Calculated properties

La6AlInC2 [Fm-3m, no. 225] | hybrid DFT (HSE06) (remark: doubtful: the cell and its end members may not have kept one structure) | La3AlC–La3InC mixing energy (Pm-3m endmembers as reference): 0.557 meV/atom